Simulation summary

Q: What does r²SCAN+D3(BJ) give for NbMoW2Se8 (space group Pmm2, orthorhombic)?
A: The ρ is 7.909 g/cc, the average nearest-neighbor distance is 2.537 Å, the a-axis length is 3.340 Å, the b is 12.91 Å, the lattice parameter c is 5.788 Å and the mean bond length at the W site for 6-fold coordination is 2.536 Å.

Q: What does DFT-r2SCAN give for the (001) surface of tetragonal scheelite BVO (5.8 Å thin film)?
A: The E_vac − E_VBM is 7.6 eV.

Q: What does DFT-PBEsol give for the (10-10) surface of NiAs-type chromium monotelluride (space group P6_3/mmc, hexagonal) (10.5 Å thin film)?
A: The net spin moment is 1.8 μB/atom.

Task: estimate the rev-vdW-DF2 result for a two-dimensional structure of FeC2N2S2 (space group C2/m, monoclinic) (thickness of 2 layers).
Answer: average nearest-neighbor distance 1.424 Å, height difference Δz between the highest and lowest atoms 9.335 Å and average layer spacing d_avg 5.998 Å

Task: estimate the DFT-PBEsol result for Bi(Ge) (6-fold site) in Ge2SiN4 (space group Imma, orthorhombic) (1/8 substitution).
Answer: theoretical widest gap in the density of states around E_F 0.766 eV and theoretical gap between the highest occupied and lowest unoccupied levels 0.000 eV

Task: estimate the DFT-PBEsol result for the (110) surface of monoclinic GaAlO3 (space group C2/m, monoclinic) (8.7 Å thin film).
Answer: E_vac − E_VBM 6.8 eV

Q: What does DFT-r2SCAN give for the (111) surface of niobium metal (Nb) (6.6 Å thin film)?
A: The WF is 3.6 eV.
In experiments on it, the work function is 4.36 eV (bcc, single crystal, (111) face).

Q: What does WC give for the (100) surface of MnP-type zirconium monotelluride (space group Pnma, orthorhombic) (11.1 Å thin film)?
A: The theoretical bandgap is 0.0 eV.

Q: What does DFT-PBEsol give for CuAu-type NiPt?
A: The bulk modulus is 251 GPa.

Q: What does WC give for a (0001) film of Rh2S3 (about 8 Å thick, with Ir for the outermost Rh)?
A: The E_vac − E_VBM is 5.3 eV.

Q: What does PET-OMAD-S (machine-learned potential) give for H(i)^{×} in rucklidgeite (PbBi2Te4) (relative to the pure elements, supercell of 28 atoms) (remark: doubtful: it includes the strain energy of another functional's geometry)?
A: The defect formation enthalpy ΔH_f is 0.7 eV.

Q: What does DFT-PBEsol give for Ni2SSe (space group P-6m2, hexagonal)?
A: The lowest optical phonon frequency at Γ (imaginary shown as negative) is 98.02 1/cm.

Task: estimate the DFT-r2SCAN result for Ti(Na)^{×} in O3-NaTiO2 (space group R-3m, rhombohedral) (28 atoms per supercell) (remark: doubtful).
Answer: DOS near E_F (about ±0.4 eV) 0.301 states/eV per atom, spin polarization near the Fermi level 77.41 %, total spin magnetic moment of the cell 4.006 Bohr magnetons and highest spin magnetic moment among all atomic sites 0.956 Bohr magnetons

Q: What does DFT (LDA) give for the (001) surface of rocksalt cadmium(II) oxide (11.6 Å thin film) (remark: doubtful)?
A: The WF is 5.2 eV.

Task: estimate the DFT-r2SCAN result for CsKPdBr4 (space group Pmmm) (remark: doubtful).
Answer: effective mass of electrons 1.01 m_e

Q: What does DFT (LDA) give for Ta substituting for Ti in rutile TiO2 (space group P42/mnm) (under -1% of biaxial strain in the (001) plane, 25% Ta)?
A: The theoretical widest gap in the density of states around E_F is 2.268 eV and the theoretical gap between the highest occupied and lowest unoccupied levels is 0.000 eV.
Experiment gives undoped TiO2 (rutile, P42/mnm) a band gap of 3.0 eV.

Task: estimate the DFT (LDA) result for Ga(Pb) in PbSiGe2 (space group R3m, rhombohedral) (Ga doping level: 14.3%).
Answer: DOS near E_F (about ±0.4 eV) 0.126 states/eV per atom

Task: estimate the DFT-PBE result for a two-dimensional structure of As4Se3S3.
Answer: ΔE_mix vs. isostructural 2D As2Se3 and 2D As2S3 2.076 meV per atom

Task: estimate the DFT-PBEsol result for a sheet of Sc2Sb2Se4TeS.
Answer: a-axis length 3.931 Å, average nearest-neighbor distance 2.687 Å, height difference Δz between the highest and lowest atoms 6.798 Å, mean bond length at the Te site for 3-fold coordination 2.812 Å and mean bond length at the S site for 3-fold coordination 2.478 Å

Q: What does DFT-PBE give for B2 CoTi (space group Pm-3m, cubic) (remark: doubtful)?
A: The DOS near E_F (about ±0.4 eV) is 1.326 states/eV per atom and the spin polarization near the Fermi level is 28.51 %.

Q: What does DFT (LDA) give for B12GeC2 (space group Cm, monoclinic) (remark: doubtful)?
A: The hole eff. mass (directional harmonic avg.) is 0.729 m_e.

Q: What does DFT-r2SCAN give for potassium telluride (K2Te) (space group Fm-3m, cubic)?
A: The a-axis length is 8.186 Å, the ρ is 2.492 g/cc, the average nearest-neighbor distance is 3.544 Å and the smallest interatomic separation is 3.544 Å.
Experiment gives it a = 8.15 Å (fluorite, X-ray diffraction) and a density of 2.51 g/cm³ (fluorite, X-ray).

Task: estimate the DFT-r2SCAN result for Ba(Rb) in rubidium (Rb) (space group Im-3m, cubic) (1/32 substitution).
Answer: substitution energy E_sub 0.6 eV

Task: estimate the DFT-HSE06 result for the (11-20) surface of HgZnSe2 (space group R3m) (4.1 Å film).
Answer: theoretical bandgap 2.5 eV